Computed values

| crystal | space group | case | method | result | experimental value |
|---|---|---|---|---|---|
| famatinite-type Cu3AsSe4 | - | +1% biaxial strain in the (110) plane | MACE-MPA-0 (machine-learned potential) | strain energy 1.047 meV/atom; mean in-plane normal stress in the tension-positive convention 0.750 GPa | - |
| La4Ag2InGa | R-3m | - | r²SCAN | unit-cell edge length a 5.445 Å; length of lattice vector c 26.68 Å; D_calc 6.951 g/cm^3; avg. NN distance r_NN 3.247 Å | - |
| LiSr4TaNb2O12 | I4/mmm | - | HSE | unit-cell edge length a 8.029 Å; length of lattice vector c 8.045 Å; D_calc 5.867 g/cm^3; avg. NN distance r_NN 2.128 Å | - |
| Pd4Ag2ZnGa | P4/mmm | - | PET-MAD-S 1.6 (machine-learned potential) | Voigt–Reuss–Hill shear modulus 45.02 GPa; Hill Young's modulus E_H 120.3 GPa; single-crystal elastic constant C11 174.6 GPa; single-crystal elastic constant C12 81.78 GPa; single-crystal elastic constant C13 109.0 GPa; single-crystal elastic constant C33 150.8 GPa | - |
| MgSnS3 | C2/c | - | r²SCAN | average electron effective mass 0.27 m₀ | - |
| fcc Fe | Fm-3m | -0.5% uniaxial strain along [110] | DFT-LDA | net spin moment 2.38 Bohr magnetons per atom | Fe (fcc, Fm-3m): saturation moment per atom = 2.5 μB (film, metastable fcc, epitaxial, high-spin, lattice constant 3.65 A) |
| 2H-WSSe | P63mc | - | DFT-LDA | bulk modulus 68 GPa | - |
| ZrHf2S | Cmcm | - | HSE | density of states N(E) averaged over approximately E_F ± 0.2 eV 0.365 states/eV per atom; Voigt–Reuss–Hill shear modulus 64.59 GPa; Hill Young's modulus E_H 166.2 GPa; Poisson's ratio (Hill) 0.287; polycrystalline longitudinal elastic wave velocity v_l 4.540 km/s; aggregate shear-wave velocity V_S 2.482 km/s | - |